compound	space group	system	method	remark	result
monoclinic ZrTa2Mo2C5	C2/m	(100) biaxial strain, ε = +3%	r²SCAN	-	lattice parameter a 10.43 Å; b-axis lattice constant 3.252 Å; cell length c 8.094 Å; density 9.899 g/cm3; mean nearest-neighbour (NN) spacing 2.161 Å; d_min(Zr–first shell) 2.294 Å
triclinic YGaI2Cl2	P-1	-	r2SCAN+rVV10	-	lattice parameter a 7.816 Å; b-axis lattice constant 8.043 Å; cell length c 8.354 Å; density 3.824 g/cm3; mean nearest-neighbour (NN) spacing 2.814 Å; d_min(Ga–first shell) 2.936 Å
In3AlSb4	Fmm2	-	HSE	-	lattice parameter a 9.120 Å; b-axis lattice constant 9.118 Å; cell length c 12.88 Å; density 5.322 g/cm3; mean nearest-neighbour (NN) spacing 2.738 Å
Cu2MoTe4	I-42m	-	rev-vdW-DF2	-	lattice parameter a 5.724 Å; cell length c 11.66 Å; density 6.374 g/cm3; mean nearest-neighbour (NN) spacing 2.584 Å
Ta3MoN2	P3m1	-	r²SCAN	-	lattice parameter a 3.069 Å; cell length c 9.628 Å; density 14.10 g/cm3; mean nearest-neighbour (NN) spacing 2.157 Å
monoclinic BaYLiSe3	P21/m	-	HSE	-	lattice parameter a 8.825 Å; b-axis lattice constant 4.224 Å; cell length c 9.221 Å; density 4.703 g/cm3; mean nearest-neighbour (NN) spacing 2.760 Å; β (conventional cell) 105.1 degrees
tetragonal BeGa2Te4	I-4	(001) biaxial strain, ε = -1%	HSE	-	lattice parameter a 5.781 Å; cell length c 11.87 Å; density 5.517 g/cm3; mean nearest-neighbour (NN) spacing 2.507 Å; d_min(Ga–first shell) 2.632 Å; maximum distance from Ga to its first-shell neighbors 2.635 Å
monoclinic C2MgN2Se2	P21/c	P = 4.5 GPa	HSE06+D3	-	lattice parameter a 5.324 Å; b-axis lattice constant 3.609 Å; cell length c 11.93 Å; density 3.396 g/cm3; mean nearest-neighbour (NN) spacing 1.468 Å; d_min(C–first shell) 1.162 Å
orthorhombic PbSiGe2	Amm2	-0.8% [100] uniaxial strain	r²SCAN	-	lattice parameter a 4.111 Å; b-axis lattice constant 8.414 Å; cell length c 12.02 Å; density 6.081 g/cm3; mean nearest-neighbour (NN) spacing 2.489 Å; d_min(Si–first shell) 2.401 Å
trigonal ScInAlN3	P3m1	+1.2% [0001] uniaxial strain	r²SCAN	-	lattice parameter a 3.382 Å; cell length c 16.39 Å; density 4.681 g/cm3; mean nearest-neighbour (NN) spacing 2.016 Å; d_min(In–first shell) 2.112 Å; maximum distance from In to its first-shell neighbors 2.221 Å
rhombohedral As4Te3	R-3m	(0001) biaxial strain, ε = -1.6%	r²SCAN	-	lattice parameter a 3.931 Å; cell length c 41.88 Å; density 6.066 g/cm3; mean nearest-neighbour (NN) spacing 2.761 Å; d_min(Te–first shell) 2.796 Å; maximum distance from Te to its first-shell neighbors 2.964 Å
TiCrP8	C2	-	r²SCAN	doubtful	lattice parameter a 5.292 Å; b-axis lattice constant 11.06 Å; cell length c 6.004 Å; density 3.531 g/cm3; mean nearest-neighbour (NN) spacing 2.236 Å; β (conventional cell) 111.5 degrees